{"compound": "sapphire (Al₂O₃)", "system": "Oᵢ–Hᵢ, C1 geometry, q = -1", "method": "PBEsol at r²SCAN's lattice", "defect bond length d_H-O from a single-k-point calculation in the 80-site supercell [Å]": 1.026, "H···O separation between the defect's hydrogen atom and the nearest acceptor it points towards in the 80-site cell with a single k-point [Å]": 1.331, "⟨d(O–Al)⟩ (defect O, 3 neighbors, 80-site cell, 1 k-point) [Å]": 1.872}
{"compound": "HfZrO4", "space_group": "Pc", "system": "Sc on Hf's site next to interstitial H, polar orthorhombic phase, Hf and Zr in alternate (001) planes, charge 0, C1 symmetry", "method": "PBEsol at r²SCAN's lattice", "hydrogen–oxygen bond distance in the defect center [Å]": 0.988, "H...O separation between the hydrogen of the defect and the closest acceptor it points towards [Å]": 2.032}
{"compound": "hafnon (HfSiO₄)", "system": "Hᵢ–Ti(Hf), C1 geometry, q = +1", "method": "RPBE at r²SCAN's lattice", "hydrogen–oxygen bond distance in the defect center [Å]": 0.996, "H...O separation between the hydrogen of the defect and the closest acceptor it points towards [Å]": 1.954}
{"compound": "m-ZrO₂", "system": "Hᵢ–Sr(Zr), C1 geometry, q = -1", "method": "HSE06 at r²SCAN's lattice", "remark": "the structure may be metastable in r2SCAN", "hydrogen–oxygen bond distance in the defect center [Å]": 0.974, "H...O separation between the hydrogen of the defect and the closest acceptor it points towards [Å]": 1.826}